{"compound": "LiSb3O8", "space_group": "Cmmm", "method": "a learned potential, which relaxed it where DFT didn't", "equilibrium volume predicted by a machine-learned interatomic potential [Å3/atom]": 10.96, "formation energy (MLIP relaxation, no DFT) [eV atom⁻¹]": -1.736, "energy above hull after MLIP-only relaxation [meV/atom]": 20}
{"compound": "Ga1 I1 Se3 Zn2", "space_group": "P1", "method": "derived from our DFT code (HSE06), and from the study of doping limits (r²SCAN+rVV10, against HSE06's band edges)", "energy span from the hole-doping limit to the electron-doping limit [eV]": 0.85}
{"compound": "Ni6 Sn6 Ta5", "space_group": "P31", "method": "r2SCAN meta-GGA", "formation enthalpy [eV atom⁻¹]": -0.23}
{"compound": "cesium nitrite (CsNO2)", "space_group": "Imm2", "expt.": "CsNO2 (Pm-3m): formation enthalpy = -369.45 kJ/mol (298.15 K)", "method": "r²SCAN+rVV10", "formation enthalpy [eV atom⁻¹]": -1.01}
{"compound": "dicesium zinc tetrachloride (Cs2ZnCl4)", "space_group": "P21/m", "method": "r²SCAN+rVV10", "V/N [Å3/atom]": 32.2}
{"compound": "Nb2 O12 Sr3 Ti2", "space_group": "R3", "method": "r2SCAN meta-GGA", "crystal density [g/cm3]": 5.00, "ΔE vs. competing phases [meV/atom]": 36, "cohesive energy E_c [eV atom⁻¹]": 6.51}
{"compound": "Ru2 Si2 Sr1", "space_group": "I4/mmm", "method": "r2SCAN meta-GGA", "V/N [Å3/atom]": 18.4}
{"compound": "InP, doped with 10^16.72 cm⁻³ Zn, grown at 850 °C with anion share 0.9", "method": "VASP (PBEsol with hybrid band edges)", "log10 of the free hole concentration p in cm⁻³": 16.68, "acceptor binding energy [eV]": 0.0341, "supersaturation Δμ [eV]": -0.680}